[DFT (r2SCAN)] ScPt2B in P6222: density = 12.29 g/cm³, cohesive energy = 6.40 eV/atom, states at Fermi level = 0.16 per eV per atom
[DFT (r2SCAN)] Th2Ni3La2O10 in I4/mmm: density = 8.75 g/cm³, energy above competing phases = 206 meV/atom, cohesive energy = 6.42 eV/atom
[r2SCAN+rVV10] BeZn2MgTe4 in Pmn21: density = 5.04 g/cm³, energy above competing phases = 22 meV/atom, cohesive energy = 3.00 eV/atom
[r2SCAN+rVV10] RhI3 (rhodium(III) iodide) in C2/m: density = 6.17 g/cm³, energy above competing phases = -236 meV/atom, cohesive energy = 2.90 eV/atom; vs experiment: density 6.4 g/cm³ (monoclinic, 298 K)
[r2SCAN+rVV10] Li4GeO4 (lithium orthogermanate) in C2: density = 3.17 g/cm³, energy above competing phases = 48 meV/atom, cohesive energy = 4.57 eV/atom
[r2SCAN+rVV10] KSbO3 (potassium metaantimonate) in Fd-3m: density = 4.84 g/cm³, energy above competing phases = 19 meV/atom, cohesive energy = 4.28 eV/atom
[DFT (r2SCAN)] Rh3ScB2 in P6/mmm: density = 8.28 g/cm³, cohesive energy = 6.17 eV/atom, states at Fermi level = 0.374 per eV per atom
[r2SCAN+rVV10] Mo2Cs3Br9 in P63/mmc: density = 4.74 g/cm³, energy above competing phases = -44 meV/atom, cohesive energy = 3.38 eV/atom
[r2SCAN+rVV10] CoWB in Pnma: density = 14.00 g/cm³, energy above competing phases = -20 meV/atom, cohesive energy = 6.95 eV/atom, states at Fermi level = 0.20 per eV per atom; vs experiment: density 13.69 g/cm³
[DFT (r2SCAN)] RuB (ruthenium monoboride) in P-6m2: density = 9.24 g/cm³, energy above competing phases = -58 meV/atom, cohesive energy = 6.60 eV/atom, states at Fermi level = 0.25 per eV per atom
[DFT (r2SCAN)] Be2Fe in Fd-3m: density = 4.73 g/cm³, energy above competing phases = 6 meV/atom, cohesive energy = 4.31 eV/atom, states at Fermi level = 0.31 per eV per atom; vs experiment: Be2Fe (P63/mmc): density 4.632 g/cm³ (X-ray density)
[DFT (PBE)] OsSi2 (osmium disilicide) in Fm-3m: density = 8.74 g/cm³, energy above competing phases = 330 meV/atom, cohesive energy = 5.95 eV/atom, states at Fermi level = 0.67 per eV per atom; vs experiment: OsSi2 (orthorhombic, Cmce): density 9.66 g/cm³
[r2SCAN+rVV10] alpha-MoCl3 in C2/m: density = 3.63 g/cm³, cohesive energy = 3.75 eV/atom; vs experiment: density 3.74 g/cm³ (α)
[r2SCAN+rVV10] TlInSi2Se6 in P1: density = 5.20 g/cm³, energy above competing phases = -18 meV/atom, cohesive energy = 3.67 eV/atom
[r2SCAN+rVV10] BiAgCa in P63/mmc: density = 7.40 g/cm³, energy above competing phases = 44 meV/atom, cohesive energy = 3.25 eV/atom, states at Fermi level = 0.04 per eV per atom
[r2SCAN+rVV10] K3As in P63/mmc: density = 2.19 g/cm³, energy above competing phases = -95 meV/atom, cohesive energy = 1.93 eV/atom; vs experiment: density 2.14 g/cm³